1. Ga8TeSe5S2 in P1, neutral Te-on-Ga antisite (site 6 of 8), 32-atom cell, from the pure elements: rVV10 (remark: doubtful) defect formation energy 2.65 eV
2. MgLa2SnO6(11-20) surface in R-3, 11.4 Å thick layer: HSE06 ionization potential 6.90 eV
3. Ti5Ga2C3 in R-3m: SOGGA density of states within about 0.4 eV of the Fermi level 0.344 states/eV per atom
4. La8AgCu2 in C2/m: PBEsol elastic Debye temperature 157.2 K
5. Ti2Au in I4/mmm, neutral H_i center, 27-atom supercell, Ti-rich conditions: r²SCAN defect formation energy -0.51 eV
6. Ba3NiO4 in R-3c, Cl_O center (next to 6 Ba), 1 in every 16 substituted: r²SCAN+rVV10 (remark: doubtful: the run may have ended in a false, metastable or unconverged electronic or spin state) largest spin moment on one atom 1.378 μB
7. Cu2SnSSe2(110) surface in Cmc2_1, 17.6 Å thick layer: HSE06 ionization potential 5.69 eV
8. Ba4SrSn3O12 in Im-3m: HSE06 density of states within about 0.4 eV of the Fermi level 0.663 states/eV per atom